DD-RSH-CAM with spin-orbit coupling run on CaGeO3 perovskite in Pnma finished: calculated excess of the smallest direct bandgap over the fundamental bandgap at the DD-RSH-CAM level = 0.07 eV
DD-RSH-CAM with spin-orbit coupling run on monoclinic LiCaCuGeS4 in Pc finished: calculated excess of the smallest direct bandgap over the fundamental bandgap at the DD-RSH-CAM level = 0.04 eV